Simulation summary

Calculations on monoclinic MgZn2CdO4 [No. 6] with PBEsol+U yield an orientationally averaged effective hole mass (harmonic average) of 0.649 m_e. With HSE06@PBE, we obtain for beta-tin difluoride [No. 19] a calculated band gap of 4.11 eV.